According to rev-vdW-DF2, CuCp adsorbed on Al/Cu-terminated η2-CuAl(001) (axes b < c < a) has a shortest bond from adsorbate Cu to surface Cu of 2.53 Å, a shortest bond from adsorbate Cu to surface Al of 2.55 Å, a longest Cu-C bond length within the adsorbate of 2.28 Å and a longest C-C bond length within the adsorbate of 1.43 Å.